Compound & Symmetry & Method & E$_f$ [eV atom⁻¹] \\
\hline
CsKCu2Cd2S4 & Cmm2 & PET-OMAD-S (machine-learned potential) & -0.70 \\